DFT results

A sodium substitutional on gallium (Na_Ga) in GaN (charge -1, Cs but nearly C3v symmetry, local vibrational mode: the 3rd highest of 8, mostly of atoms other than the defect's Na) was studied in DFT (r2SCAN) (remark: may lie within the host's longitudinal optical band), where its fractional contribution to the kinetic energy of the mode from one nitrogen atom located 2.20 Å from the defect sodium equals 0.36, its mode kinetic energy fraction on N at 2.19 Å from the defect Na atom (higher value of 2 such neighbors) equals 0.24 and its KE(N)/KE(mode) for N at 2.19 Å from defect Na (lower ratio of 2 such atoms) equals 0.10.